Calculated properties

CaGe(PO4)2 (space group C2/c); r2SCAN meta-GGA; phonon contribution to the Helmholtz free energy (T = 50 K) 94 meV atom⁻¹; phonon contribution to the Helmholtz free energy (T = 100 K) 93 meV atom⁻¹; phonon contribution to the Helmholtz free energy (T = 200 K) 87 meV atom⁻¹; phonon contribution to the Helmholtz free energy (T = 298 K) 75 meV atom⁻¹; phonon contribution to the Helmholtz free energy (T = 600 K) 6 meV atom⁻¹; phonon contribution to the Helmholtz free energy (T = 1000 K) -135 meV atom⁻¹
Ta2PdSe2S4 (space group C2/m); r2SCAN+rVV10; phonon contribution to the Helmholtz free energy (T = 50 K) 39 meV atom⁻¹; phonon contribution to the Helmholtz free energy (T = 100 K) 36 meV atom⁻¹; phonon contribution to the Helmholtz free energy (T = 200 K) 20 meV atom⁻¹; phonon contribution to the Helmholtz free energy (T = 298 K) -6 meV atom⁻¹; phonon contribution to the Helmholtz free energy (T = 600 K) -127 meV atom⁻¹; phonon contribution to the Helmholtz free energy (T = 1000 K) -346 meV atom⁻¹
GdSF (space group P4/nmm); r2SCAN meta-GGA; phonon contribution to the Helmholtz free energy (T = 50 K) 39 meV atom⁻¹; phonon contribution to the Helmholtz free energy (T = 100 K) 37 meV atom⁻¹; phonon contribution to the Helmholtz free energy (T = 200 K) 22 meV atom⁻¹; phonon contribution to the Helmholtz free energy (T = 298 K) -2 meV atom⁻¹; phonon contribution to the Helmholtz free energy (T = 600 K) -119 meV atom⁻¹; phonon contribution to the Helmholtz free energy (T = 1000 K) -332 meV atom⁻¹
lutetium zirconium oxide (Lu2Zr2O7) (space group C2/m); r2SCAN meta-GGA; phonon contribution to the Helmholtz free energy (T = 50 K) 61 meV atom⁻¹; phonon contribution to the Helmholtz free energy (T = 100 K) 59 meV atom⁻¹; phonon contribution to the Helmholtz free energy (T = 200 K) 47 meV atom⁻¹; phonon contribution to the Helmholtz free energy (T = 298 K) 28 meV atom⁻¹; phonon contribution to the Helmholtz free energy (T = 600 K) -69 meV atom⁻¹; phonon contribution to the Helmholtz free energy (T = 1000 K) -254 meV atom⁻¹
chromium tin oxide (CrSnO2) (space group P63/mmc); r2SCAN+U; phonon contribution to the Helmholtz free energy (T = 50 K) 60 meV atom⁻¹; phonon contribution to the Helmholtz free energy (T = 100 K) 58 meV atom⁻¹; phonon contribution to the Helmholtz free energy (T = 200 K) 47 meV atom⁻¹; phonon contribution to the Helmholtz free energy (T = 298 K) 29 meV atom⁻¹; phonon contribution to the Helmholtz free energy (T = 600 K) -64 meV atom⁻¹; phonon contribution to the Helmholtz free energy (T = 1000 K) -244 meV atom⁻¹
calcium telluride (Ca6Te5) (space group C2/m); r2SCAN+rVV10; phonon contribution to the Helmholtz free energy (T = 50 K) 22 meV atom⁻¹; phonon contribution to the Helmholtz free energy (T = 100 K) 17 meV atom⁻¹; phonon contribution to the Helmholtz free energy (T = 200 K) -9 meV atom⁻¹; phonon contribution to the Helmholtz free energy (T = 298 K) -45 meV atom⁻¹; phonon contribution to the Helmholtz free energy (T = 600 K) -201 meV atom⁻¹; phonon contribution to the Helmholtz free energy (T = 1000 K) -469 meV atom⁻¹
GaNb3(PO4)6 (space group R3); r2SCAN meta-GGA; phonon contribution to the Helmholtz free energy (T = 50 K) 94 meV atom⁻¹; phonon contribution to the Helmholtz free energy (T = 100 K) 93 meV atom⁻¹; phonon contribution to the Helmholtz free energy (T = 200 K) 85 meV atom⁻¹; phonon contribution to the Helmholtz free energy (T = 298 K) 72 meV atom⁻¹; phonon contribution to the Helmholtz free energy (T = 600 K) 0.0 meV atom⁻¹; phonon contribution to the Helmholtz free energy (T = 1000 K) -147 meV atom⁻¹
Na3GaB4O9 (space group P21/m); r2SCAN meta-GGA; phonon contribution to the Helmholtz free energy (T = 50 K) 102 meV atom⁻¹; phonon contribution to the Helmholtz free energy (T = 100 K) 101 meV atom⁻¹; phonon contribution to the Helmholtz free energy (T = 200 K) 94 meV atom⁻¹; phonon contribution to the Helmholtz free energy (T = 298 K) 82 meV atom⁻¹; phonon contribution to the Helmholtz free energy (T = 600 K) 15 meV atom⁻¹; phonon contribution to the Helmholtz free energy (T = 1000 K) -124 meV atom⁻¹